DFT results

isolated Ti atom on suspended defect-free single-layer 2H-MoS₂, strained 4% biaxially in tension, at the relaxed adatom position
functional: r2SCAN+rVV10
remark: the spin state depends on the k-mesh
Hirshfeld moment of Ti: 1.85 μB
net spin moment: 4 μB

Ti single atom on pristine InSe monolayer, free-standing, at the first-order saddle point of the penetration path
functional: r2SCAN+rVV10
remark: the spin state depends on the k-mesh; the highest hop lies on one face, not in the crossing
Hirshfeld moment of Ti: 2.38 μB
net spin moment: 2 μB

isolated Ti atom on defective free-standing ML 1T-TiS₂ (one V_S, upper S sublayer), adsorption site on approach from below
functional: r2SCAN+rVV10
remark: the spin state depends on the k-mesh
Hirshfeld moment of Ti: 1.14 μB
net spin moment: 5.96 μB